Computed values

MnPdZnGa (F-43m) / DFT (r2SCAN) / mean Bader charge (Mn) 0.61 e / mean Bader charge (Pd) -0.82 e / mean Bader charge (Zn) 0.16 e / mean Bader charge (Ga) 0.05 e
orthorhombic hexachloroethane / r2SCAN+rVV10 / electron density of states mass 4.0 m_e / effective density of conduction states at 300 K 2e+20 per cm³ / distance to the next conduction band 0.00 eV / hole mass 3.1 m_e / hole density of states mass 4.4 m_e / effective density of valence states at 300 K 2.3e+20 per cm³